DFT results

| Crystal | System | Theory | Remark | Result |
|---|---|---|---|---|
| zinc substituting for aluminum near the interface of amorphous Al$_{2}$O$_{3}$ on amorphous InGaZn$_{4}$O$_{7}$ | 5.1 Å into the amorphous Al2O3 from interface 2, at a site bonded to 5 O | TASK | one site in one model; includes a wider rearrangement of the stack; involves a charge at which the stack's own anions bond to each other; not converged with the cell's size; the same calculation in HSE06 missed its lab check | Hubbard U of the defect level, U_eff, with q = 0 as the middle charge state -0.92 eV |
| N occupying the oxygen site in a-InGaZnO$_{4}$ cooled from the melt at 270 K/ps | at an O site originally bonded to Ga at 1.87 Å, Ga at 1.92 Å, In at 2.18 Å, Zn at 2.22 Å | r²SCAN | a learned potential made the glass; not checked against measurements, and a related check on crystals missed; a single hole may be bound too weakly; one site in one model; may include the glass's own relaxation; includes a lasting rearrangement of the glass | effective U of the defect 0.00 eV |